## Ru(EtCp)2 adsorbed on bare monoclinic WO3(001), adsorbed without dissociation, 0.92/nm²
rev-vdW-DF2//r²SCAN+rVV10 results
remark: not checked against measurements; the gap nearly closes, so it's sensitive to the cell and method
Ead (negative values indicate attraction to the surface): -1.17 eV

## Ir(EtCp)(chd) adsorbed on Ir(211) precovered with 7.7 O per nm², 1.82 nm² cell, chd: 1,3-cyclohexadiene
optB88-vdW//rev-vdW-DF2 results
remark: the same calculation in rev-vdW-DF2 missed its lab check on clean surfaces
adsorption energy, with more negative values meaning stronger binding: -2.18 eV

## RuO4/α-MoO3(010) (clean surface), adsorbed without dissociation, 0.77/nm²
HSE06-D3//r²SCAN+rVV10 results
remark: not checked against measurements
Ead (negative values indicate attraction to the surface): -0.38 eV

## CF3 on p(2×2)-O/Ru(0001), 0.25 ML O in hcp hollows, adsorbed without dissociation, 0.99/nm²
vdW-DF2 results
remark: not checked against measurements
Ead (negative values indicate attraction to the surface): -1.94 eV